Calculated properties

Calculations on bis(ethylcyclopentadienyl)ruthenium adsorbed on a full inhibitor layer of acetylacetone (enol) (bound by Hacac + OH* → C5H7O2* + H2O; 3.1 per nm²) on a-Ta2O5 with an OH site density of 4.7 sites/nm² (1.27 nm² supercell) with transition-state theory on r²SCAN+rVV10 (remark: not checked against measurements; crowded by its periodic images; one patch of a glass that a learned potential made; the slab has a lower form; with estimated vibrations) yield a Arrhenius activation energy of molecular desorption (250 °C) of 0.80 eV, a log10 of the prefactor of molecular desorption in s⁻¹ (250 °C) of 18.2, a log10 of the rate constant of molecular desorption in s⁻¹ (150 °C) of 8.7, a log10 of the rate constant of molecular desorption in s⁻¹ (250 °C) of 10.5 and a log10 of the rate constant of molecular desorption in s⁻¹ (350 °C) of 11.8.
Calculations on tetrakis(dimethylamido)zirconium adsorbed on bare Mo(110) slab (1.12 nm² supercell) with transition-state theory on r²SCAN+rVV10 (remark: crowded by its periodic images) yield a Arrhenius activation energy of molecular desorption (250 °C) of 3.86 eV, a log10 of the prefactor of molecular desorption in s⁻¹ (250 °C) of 23.5, a log10 of the rate constant of molecular desorption in s⁻¹ (150 °C) of -22.5, a log10 of the rate constant of molecular desorption in s⁻¹ (250 °C) of -13.7, a log10 of the rate constant of molecular desorption in s⁻¹ (350 °C) of -7.8 and a log10 of the rate constant of molecular desorption in s⁻¹ (450 °C) of -3.5.
With transition-state theory on rev-vdW-DF2//r²SCAN+rVV10, we obtain for tetrakis(dimethylamido)hafnium adsorbed on a full inhibitor layer of aniline (bound by aniline + OH* → C6H6N* + H2O; 2.7 per nm²) on a-TiO2 with an OH site density of 4.1 sites/nm² (1.46 nm² supercell) (remark: not checked against measurements; one patch of a glass that a learned potential made; with estimated vibrations) a Arrhenius activation energy of molecular desorption (250 °C) of 1.82 eV, a log10 of the rate constant of molecular desorption in s⁻¹ (150 °C) of 1.9, a log10 of the rate constant of molecular desorption in s⁻¹ (250 °C) of 6.0 and a log10 of the rate constant of molecular desorption in s⁻¹ (350 °C) of 8.8.
With transition-state theory on rev-vdW-DF2//r²SCAN+rVV10, we obtain for trichloro(cyclopentadienyl)hafnium adsorbed on a full inhibitor layer of acetic acid (bound by AcOH + NH2* → C2H3O2* + NH3; 4.3 per nm²), less one molecule per cell, on non-crystalline Si3N4 with 4.3 surface NH2 and 4.3 surface NH per square nanometer (1.16 nm² supercell) (remark: not checked against measurements; one patch of a glass that a learned potential made; the slab has a lower form; with estimated vibrations) a Arrhenius activation energy of molecular desorption (250 °C) of 1.17 eV, a log10 of the rate constant of molecular desorption in s⁻¹ (150 °C) of 5.5, a log10 of the rate constant of molecular desorption in s⁻¹ (250 °C) of 8.2 and a log10 of the rate constant of molecular desorption in s⁻¹ (350 °C) of 10.0.
With transition-state theory on r²SCAN+rVV10, we obtain for dimethylbis(methylcyclopentadienyl)hafnium adsorbed on a full inhibitor layer of butanethiol (bound by BuSH + OH* → C4H9S* + H2O; 3.3 per nm²) on a-HfO2 with an OH site density of 6.7 sites/nm² (1.19 nm² supercell) (remark: not checked against measurements; one patch of a glass that a learned potential made; with estimated vibrations) a Arrhenius activation energy of molecular desorption (250 °C) of 0.69 eV, a log10 of the prefactor of molecular desorption in s⁻¹ (250 °C) of 18.4, a log10 of the rate constant of molecular desorption in s⁻¹ (150 °C) of 10.1, a log10 of the rate constant of molecular desorption in s⁻¹ (250 °C) of 11.7 and a log10 of the rate constant of molecular desorption in s⁻¹ (350 °C) of 12.8.
Calculations on MoCl5 adsorbed on a full inhibitor layer of hexanethiol (bound by HexSH → C6H13S* + ½ H2; 5.6 per nm²), less one molecule per cell, on clean TiN(100) (1.78 nm² supercell) with transition-state theory on rev-vdW-DF2//r²SCAN+rVV10 (remark: not checked against measurements; the adsorbed precursor is ionized, so this holds only at about one per cell; with estimated vibrations) yield a Arrhenius activation energy of molecular desorption (400 °C) of 0.79 eV, a log10 of the rate constant of molecular desorption in s⁻¹ (250 °C) of 9.2, a log10 of the rate constant of molecular desorption in s⁻¹ (400 °C) of 10.9 and a log10 of the rate constant of molecular desorption in s⁻¹ (550 °C) of 12.0.
Calculations on tetrakis(tert-butoxo)hafnium adsorbed on a full inhibitor layer of pyridine (bound by pyridine → pyridine*; 2.5 per nm²), less one molecule per cell, on bare Ru(0001) slab (1.57 nm² supercell) with transition-state theory on r²SCAN+rVV10 (remark: not checked against measurements; with estimated vibrations) yield a Arrhenius activation energy of molecular desorption (250 °C) of 1.25 eV, a log10 of the prefactor of molecular desorption in s⁻¹ (250 °C) of 22.1, a log10 of the rate constant of molecular desorption in s⁻¹ (150 °C) of 7.2, a log10 of the rate constant of molecular desorption in s⁻¹ (250 °C) of 10.1 and a log10 of the rate constant of molecular desorption in s⁻¹ (350 °C) of 12.0.
Calculations on tetrakis(dimethylamido)hafnium adsorbed on a full inhibitor layer of butanethiol (bound by BuSH → C4H9S* + H*; 0.7 per nm²) on dried amorphous SiO2, with strained, exposed Si and 1.4 free OH per nm² (1.45 nm² cell) with transition-state theory on rev-vdW-DF2//r²SCAN+rVV10 (remark: not checked against measurements; one patch of a glass that a learned potential made; the slab has a lower form; with estimated vibrations) yield a Arrhenius activation energy of molecular desorption (250 °C) of 1.68 eV, a log10 of the rate constant of molecular desorption in s⁻¹ (150 °C) of 4.4, a log10 of the rate constant of molecular desorption in s⁻¹ (250 °C) of 8.3 and a log10 of the rate constant of molecular desorption in s⁻¹ (350 °C) of 10.9.